When the close-packed step with a square microfacet (A-step) on the Ti termination of the (111) surface of TiN in Fm$\bar{3}$m, No. 225 (unreconstructed, one layer high, from the vicinal (112) surface with terraces 6.9 Å wide, second lowest-energy edge termination in PBEsol at midway chemical potentials, whose least coordinated atom is Ti with 3 neighbours, with 0.33 more N atoms per period than the crystal and its terraces would have, for the Ti atom with 5 neighbours within 2.53 Å) is calculated with DFT-PBEsol, the atomic shift from the bulk-truncated position perpendicular to the vicinal plane (positive toward the vacuum) is -0.05 Å, the average relative bond-length change Δd/d$_{bulk}$ is -0.5 % and the centroid of the occupied d-projected DOS with respect to E$_{F}$ is -3.15 eV.

We ran LAK on r2SCAN geometries on a Zn atom (bonded to 4 O; 3.47 Å from the defect) at interstitial H (charge +1; as a hydroxyl; nearest metals Ga at 2.4 Å, Ga at 2.5 Å, Zn at 2.5 Å, Ga at 2.6 Å and Ga at 3.4 Å) in a-GaZnO (Ga:Zn = 2:1) (remark: such values missed their lab check; a learned potential made the glass; includes a lasting rearrangement of the glass; the sign means little, as η is near 1) and found that its C_Q (e²qQ/h) of ⁶⁷Zn is -25.9 MHz.

When one Ne atom in amorphous La2Si2O7 (at one cell's bottleneck, centred 1.87 Å from the nearest atom of the undisturbed glass, closest contact Ne to O 2.37 Å) is calculated with r2SCAN+rVV10 (remark: not checked against measurements; a learned potential made the glass; bonds of the glass change; the gas only turns or shifts at the saddle; counted from a lower form of the glass; a structure isn't fully relaxed; the top is approximate, as no saddle converged), the diffusion barrier (highest point on the lowest-barrier path through the glass, relative to the lowest-energy site) is 1.37 eV.

We ran RPBE//r2SCAN+rVV10 on the reaction O-Zr(NMe2)3* + N2H4 → O-Zr(NMe2)2(NHNH2)* + HNMe2 (co-reactant's ligand exchange; following O-H* + Zr(NMe2)4 → O-Zr(NMe2)3* + HNMe2; the grafted Zr is bonded to one O and one OH of the surface) on α-cristobalite SiO$_{2}$(101) surface with 4.9 single silanol groups/nm² (1.63 nm² cell) (remark: r2SCAN+rVV10 missed its lab check on barriers; a barrierless path may exist; other bonds change too; the starting surface has a lower form) and found that its reverse barrier height measured from the adsorbed product state is 1.09 eV.

We ran r2SCAN on HSE06 geometries on Co$_\text{Ga}$ in InGaZnO$_{4}$ in P2/m, No. 10 (Ga and Zn ordered in rows, charge -1, spin 3/2, about Cs symmetry, nucleus: O with 1 Ga at 1.85 Å, 2 Zn at 1.95 to 2.19 Å and 1 Co at 2.02 Å, 2.02 Å from the atom with the most spin, mean of 2 alike) and found that its ¹⁷O nuclear quadrupole coupling e²Qq/h is 3.73 MHz and its spin-up minus spin-down electron count in the atom's Voronoi cell is 0.057 electrons.

We ran r2SCAN+rVV10 on the band of the wag of H bonded to B and Mo (2 modes per cell) at the reacting site after the step BH3 → BH2* + H* on bare Mo(110) (1.1 nm² cell) (remark: such values missed their lab check in r2SCAN+rVV10; the product may have lower forms) and found that its harmonic frequency ω of the band's lowest-frequency mode is 423 1/cm and its max. harmonic freq. in the band is 442 1/cm.

When a freestanding (112) thin film (t = 0.61 nm) of Pt$_{2}$Si in I4/mmm, No. 139 (3 atomic layers) is calculated with PBEsol + non-self-consistent spin-orbit coupling on rescaled r2SCAN geometries, the density of states at the Fermi level is 0.249 states/(eV atom).

When antimony-doped Si$_{3}$Ge (P-4m2) containing 3.8×10²⁰ cm⁻³ of substitutional Sb_Si (1.04% of that sublattice) (ordered alloy, periodic array of neutral dopants, site beside 2 Si and 2 Ge, at the undoped r2SCAN lattice, site symmetry mm2, no spin-orbit coupling) is calculated with TASK on r2SCAN geometries (remark: not checked against measurements; another form is close in energy, and other methods may prefer it; the sampled k-points may miss some valleys), the Fermi energy above the conduction band edge for jellium doping of the pure host to the same electron density is 0.350 eV.

When Cl interstitial in amorphous In-Ga-Zn-O (In:Ga:Zn = 1:1:2) is calculated with DFT-HSE06 (remark: a learned potential made the glass; not checked against measurements; a lower hop is often missed; one hop doesn't show how mobile it is), the σ$_{site}$ of the lowest single-jump barrier for Cl migration, charge -1 is 0.53 eV.

When the reaction O(surface) + 2 HF(g) → 2 F(surface) + H2O(g) on rearranged form of fluorinated hexagonal La$_{2}$O$_{3}$(0001), with F, after replacing 2.5 O per nm² by 2 F each (1.20 nm² cell) is calculated with HSE06//r2SCAN+rVV10 (remark: not checked against measurements; a rebuilt layer, which a real surface needn't reach), the mean ΔE$_{rxn}$ from zero up to this coverage is -2.03 eV and the mean reaction energy between 1.7 nm⁻² and this coverage is -2.34 eV.

We ran ωB97X-D3(BJ) on an intermediate of the gas-phase ligand exchange ReF6 + AlI3 → ReF5I + AlFI2 (doublet, with both the old and the new bonds) and found that its ΔS(298 K, 1 bar) relative to separated reactants is -171.4 J/(mol K), its Hirshfeld group charge Q of the atoms originating from the first reactant is -0.15 e and its net spin population on the first reactant fragment is 1.02.

When substitutional Cl at the O site in amorphous In$_{2}$O$_{3}$ (mean over sites) is calculated with DFT-HSE06 (remark: a learned potential made the glass; not checked against measurements; the sites that gave a value needn't be typical; some of the neutral vacancies are shallow in r2SCAN, and may ionise in a larger cell), the Fermi level, counted upwards from the conduction band minimum, at which the ion takes two electrons and parts into a neutral O vacancy and a distant ion (charge +1) is 0.64 eV.

When the reaction N-H* + BMe3 → N-BMe2* + CH4 (first ligand exchange) on β-Si3N4(0001) with 6.0 NH2 and 6.0 NH per nm² (1.50 nm² cell) is calculated with RPBE//r2SCAN+rVV10 (remark: r2SCAN+rVV10 missed its lab check on barriers), the energy barrier relative to the adsorbed reactants is 1.44 eV, the E$_{TS}$ relative to the separated reactants is 1.58 eV, the reverse barrier height measured from the adsorbed product state is 2.42 eV and the effective activation barrier E$_{eff}$ (maximum height of any state above any preceding state, desorption included) is 1.58 eV.

We ran LDA + Kubo-Greenwood on PBEsol geometries on a random distribution of Cu on the Ta sublattice of TaC in Fm$\bar{3}$m, No. 225 (2.9 per 100 lattice sites, or 6% of the Ta sites, atoms at rest, averaged over directions) and found that its electrical resistivity in the T → 0 limit is 33.1 μΩ cm and its residual resistivity per unit defect concentration is 11 μΩ cm per % of sites.

We ran DFT-r2SCAN on interstitial Be at the core of the 30° Shockley partial dislocation with B core atoms in BAs in F$\bar{4}$3m, No. 216 (Burgers vector 1/6⟨112⟩, line along ⟨110⟩, glide plane (111), core structure: glide set, with its core atoms paired along the line, one defect per 13.5 Å of line) and found that its nearest-neighbor distance of Be at the dislocation core, charge state 0 is 2.15 Å, its Löwdin atomic charge of Be at the dislocation core (defect charge state 0) is 1.38 e, its distance r from the core center, most stable site, charge state 0 is 3.0 Å and its excess Voronoi volume of its most stable site in the clean dislocation core, for charge state 0 is 3.0 %.

We ran harmonic transition-state theory on r2SCAN+rVV10//rev-vdW-DF2 on the bond-breaking step HCHO* → HCO* + hydrogen adatom on iridium (111) with a preadsorbed PF$_{3}$ density of 2.9 nm⁻² (1.03 nm² cell) (remark: the same calculation in rev-vdW-DF2 missed its lab check on clean surfaces' barriers; the saddle is mainly another motion than the bond's breaking) and found that its log10(k$_{f}$/s⁻¹) at 200 °C is 12.0, its log10(k$_{f}$/s⁻¹) at 300 °C is 12.1, its log10(k$_{f}$/s⁻¹) at 400 °C is 12.3 and its log10(k$_{rev}$/s⁻¹) at 300 °C, per site at unit coverages is 4.7.

We ran r2SCAN+rVV10 with HSE06 band edges on Mn$_\text{Zn}$ in MgZnSe$_{2}$ in P$\bar{4}$m2, No. 115 (an ordered alloy, in the growth that favours it most, with chemical potentials relative to the elements of -1.79 eV for Mn and -1.46 eV for Zn) (remark: not converged with the cell's size; not checked against measurements) and found that its energy of formation for net charge +1 with the electron chemical potential at the VBM is -0.14 eV.

When the Fe$_\text{Ga}$–Mg$_\text{Ga}$ pair in GaN (charge -1, spin 5/2, about Cs symmetry, nucleus: Ga with 4 N at 1.94 to 1.95 Å, 3.18 Å from the atom with the most spin) is calculated with r2SCAN on HSE06 geometries (remark: the isotropic part lacks core polarization; in a test radical the isotropic part was over 25% off the all-electron value), the isotropic hyperfine parameter a(⁶⁹Ga) is 7.85 MHz and the dipolar hyperfine coupling T(⁶⁹Ga) (A∥ = A$_{iso}$ + 2T) is 0.95 MHz.

When the H$_{3}$PO$_{4}$-induced splitting of the Si–N bond in a water-solvated silicon nitride cluster (Si(NH$_{2}$)$_{2}$F-NHSiH$_{3}$) (6 further explicit waters, etchant at 1 mol/L, associative path) is calculated with r2SCAN-D4/SMD//B3LYP-D4 (remark: this method missed its lab check; the change with temperature is unreliable; probably overstates the barrier, as another protonated group would leave first; ωB97M-V's Si-N barriers are far below those from measured etch rates), the log10 of the Eyring rate constant per bond (s⁻¹) at 160 °C and 1 M etchant is 8.5.

We ran transition-state theory on r2SCAN+rVV10 on the reaction Br* + H* → HBr(g) (recombinative desorption) at facing atoms of two dimer rows (Ge-Br and Ge-H) on H-terminated Ge(001)-(2×1) except at the reaction site (2.56 nm² cell) (remark: this method missed its lab check on barriers; a spin crossing wasn't calculated; the products lie above the transition state) and found that its log10 of the rate constant in s⁻¹ at 300 °C is -6.3, its log10 of the rate constant in s⁻¹ at 400 °C is -3.3 and its log10 of the rate constant in s⁻¹ at 500 °C is -1.2.

We ran r2SCAN+rVV10 on the reaction Zr(acnac)* + 3 F* → Zr vacancy + ZrF3(acnac)(g) (acnac = 4-iminopent-2-en-2-olate) at a top Zr atom (originally bonded to 6 F) on (100) surface of β-ZrF$_{4}$ (1.54 nm² cell) (remark: not checked against measurements) and found that its etch product desorption energy is 4.30 eV.

When Si on B's site in h-BN in P63/mmc (at the measured lattice, charge 0, spin 1/2, about C3v symmetry, nucleus: Si with 3 N at 1.69 Å, part of the defect and with the most spin) is calculated with DD-PBE0 on HSE06 geometries (remark: the isotropic part lacks core polarization), the isotropic part of the ²⁹Si hyperfine tensor is -807 MHz and the A$_{dip}$(²⁹Si) (A∥ = A$_{iso}$ + 2A_dip) is -62.1 MHz.

When an intermediate species formed as SiHCl(NH$_{2}$)$_{2}$ and NH$_{3}$ undergo gas-phase protonolysis to SiH(NH$_{2}$)$_{3}$ and HCl (singlet, whose only reacting bonds are the old H-N and the new Si-N) is calculated with r2SCAN-D4//ωB97X-D3(BJ) (remark: not checked against measurements), the 298 K enthalpy referenced to the isolated reactants is 9.1 kJ/mol.

We ran r2SCAN on r2SCAN+rVV10 geometries on a surface Ti atom (bonded to H and 9 Ti; 0.1 Å below the adsorbate-free surface's top heavy atom) beside reacted iPrOH (split into C3H7O (on Ti) and H (on Ti)) on bare Ti(0001) (coverage 0.84 per nm²) (remark: other products may be lower) and found that its Ti Bader charge (ground state) is 0.10 e and its Q$_{Bader}$ of Ti (final state, incl. core-hole charge) is -0.54 e.

When the reaction O-H* + SiH3(NiPr2) → O-SiH3* + HNiPr2 (first ligand exchange) on hydroxylated monoclinic HfO$_{2}$($\bar{1}$11) with 2.3 singly coordinated (terminal) OH, 2.3 bridging OH and 2.3 H$_{2}$O per nm² (1.31 nm² cell) is calculated with RPBE//r2SCAN+rVV10 (remark: r2SCAN+rVV10 missed its lab check on barriers; a higher saddle may lie on the way; the by-product is still bonded), the reverse reaction barrier relative to the adsorbed product state is 0.97 eV.

We ran RPBE on rescaled r2SCAN geometries on the V_Os–I complex in OsAl in Pm$\bar{3}$m, No. 221 (I next to 8 Al and 6 Os, including the vacancy's formation, I taken from I2 gas, removed Os referred to the pure element) (remark: not checked against measurements) and found that its E$_{sol}$ (no ZPE) is 4.53 eV and its heat of solution with the ZPE correction calculated in r2SCAN is 4.55 eV.

We ran HSE06 on r2SCAN geometries on an O atom (bonded to 3 Ga; 3.50 Å from the defect) at an O vacancy (charge +2; the missing O was bonded to 1 In, 2 Ga and 1 Zn; nearest metals In at 2.1 Å, Zn at 2.3 Å, Ga at 2.4 Å, Ga at 2.4 Å and In at 2.8 Å) in amorphous oxide with a metal composition of In:Ga:Zn = 1:3:2 (remark: such values missed their lab check; a learned potential made the glass) and found that its ¹⁷O quadrupole coupling constant (C_Q) is 4.99 MHz.

When substitutional magnesium at the Hf site in the 180° polarization domain wall lying on (100) in Pca2_1 HfO$_{2}$ (with the tetragonal pattern kept and the polar layers in register, charge -2, defect at (0, 0, 0) of the non-polar parent's cell, one defect per 51 Å² of wall, wall moving with oxygen staying in its cation tetrahedron) is calculated with LDA on r2SCAN+rVV10 geometries (remark: not checked against measurements; the fixed cell favours places midway through a step; depends on the cell's width; uncorrected for its images' field, which can attract the wall), the migration barrier for the domain-wall step through the defect, easier direction is 0.330 eV, the E$_{b}$ (wall step through the defect, harder direction) is 0.333 eV, the maximum cumulative energy rise as the domain wall passes the defect, easier direction is 0.364 eV and the overall energy barrier for the domain wall to pass the defect, harder direction is 0.367 eV.

When the homogeneous gas-phase protolytic reaction between SiClI$_{3}$ and HI producing SiI$_{4}$ and HCl is calculated with PW6B95-D3(BJ)//ωB97X-D3(BJ), the H(products) − H(reactants) at 298 K is 9.7 kJ/mol.

We ran DFT-r2SCAN on CdTe in F$\bar{4}$3m, No. 216 (in tension along [221], other stresses relaxed) and found that its strain perpendicular to both the pulling direction and [1$\bar{1}$0] at 15% axial extension is -10.0 %, its strain perpendicular to both the pulling direction and [1$\bar{1}$0] at 17.5% axial extension is -12.3 %, its strain perpendicular to both the pulling direction and [1$\bar{1}$0] at 20% axial extension is -15.4 %, its strain perpendicular to both the pulling direction and [1$\bar{1}$0] at 22.5% axial extension is -18.7 % and its strain perpendicular to both the pulling direction and [1$\bar{1}$0] at 25% axial extension is -22.2 %.

When N(CH3)3 adsorbed on Al-terminated NiAl(100) is calculated with rev-vdW-DF2 (remark: this method missed its lab check on binding energies), the Gibbs free energy change on adsorption (harmonic) at 200 °C and 10 Pa is 0.12 eV, the Gibbs free energy change on adsorption (harmonic) at 300 °C and 10 Pa is 0.37 eV and the Gibbs free energy change on adsorption (harmonic) at 400 °C and 10 Pa is 0.62 eV.

When substitutional Si on the Al site at the As-core 90° Shockley partial in AlAs in F$\bar{4}$3m, No. 216 (Burgers vector 1/6⟨112⟩, line along ⟨110⟩, glide plane (111), core structure: glide set, with the double-period reconstruction, one defect per 16.1 Å of line) is calculated with dielectric-dependent r2SCAN hybrid on r2SCAN geometries (remark: the same calculation in r2SCAN missed its lab check in Si; only the best place tried, as it's hardly bound or is repelled; includes the potential of a charged line, which depends on the cell), the dislocation binding energy of the defect with charge +1, positive if attractive is 0.01 eV.